DFT results

[DFT-HSE06] monoclinic cerium tin bromide CeSnBr₆ (space group C2/m, No. 12): calculated band gap = 1.24 eV
[DFT-r2SCAN] hexagonal zirconium tantalum aluminum carbide ZrTa₂AlC₂ (space group P6₃/mmc, No. 194): main component Vzz of the EFG tensor at C = 0.24 ×10²¹ V/m², (Vxx − Vyy)/Vzz at the C site = 0.00